Calculations on AlGeS2 (space group R-3m) (with the lattice vectors of AlSnS2) with DFT (r2SCAN) yield a c-axis resistivity–mean free path product of 39.36 10⁻¹⁶ Ω m².

With MACE-MPA-0 (machine-learned potential), we obtain for Ta4VCN4 (space group P3m1) a polycrystalline shear modulus in the Voigt-Reuss-Hill approximation of 122.6 GPa, a Young's modulus (Voigt–Reuss–Hill average) of 328.2 GPa, a second-order elastic constant C11 of 579.8 GPa, a second-order elastic constant C12 of 240.7 GPa, a second-order elastic constant C13 of 200.8 GPa and a second-order elastic constant C33 of 607.6 GPa.

With DFT-PBEsol, we obtain for zinc-blende aluminum nitride (ε = +1.5% along [111], all other strain components zero) an E_strain of 3.123 meV atom⁻¹ and a σ_uniaxial (tensile > 0) of 6.482 GPa.

With DFT (r2SCAN), we obtain for CoNi3Cu2Sn2 (space group Fmmm) (3 GPa) a lowest zone-center optical phonon frequency (negative if imaginary) of 75.49 1/cm.

Calculations on Cs2RbIrO6 (space group Fm-3m) with DFT-PBEsol yield a conduction-band effective mass of 1.09 m_0.

Calculations on Ca4AsSbO (space group I4mm) (biaxial ε∥ = +1.6%, (100) plane) with hybrid DFT (HSE06) yield a length of lattice vector c of 16.42 Å, a D_calc of 3.540 g/cm³, an avg. NN distance rNN of 2.640 Å, a shortest Sb nearest-neighbour distance of 3.258 Å, a longest center-to-vertex distance in the Sb coordination polyhedron of 3.350 Å and an out-of-plane strain normal to (100) of -0.751 %.

With DFT-PBEsol, we obtain for palladium selenate (PdSeO4) (space group C2/c) a Debye temperature (elastic) of 207.6 K.

Calculations on Ge4SSe2Te (space group C2/m) with DFT (r2SCAN) yield an E_form of -0.08 eV/atom.